Calculated properties

Compound & Case & Method & ²⁷Al C$_{Q}$ [MHz] & Site spin magnetisation (Voronoi-cell integration) [electrons] \\
\hline
aluminum nitride & point defect Mo$_{\mathrm{Al}}$, charge -1, spin 2, about C1 symmetry, nucleus: Al with 4 N at 1.82 to 1.91 Å, 3.21 Å from the atom with the most spin & PBEsol on HSE06 geometries & -4.72 & 0.040 \\